* Ni [Fm3̄m, cubic], atomic sulfur adsorbed on the (111) surface, S in a mid-terrace hcp site on unreconstructed vicinal (332), coordinated to 3 terrace Ni, close-packed B-type steps (triangular microfacet), terrace width 11.3 Å, one S per 7.3 Å of step: r2SCAN+rVV10 on rescaled PBEsol geometries S site moment, m(S) 0.1 μ_B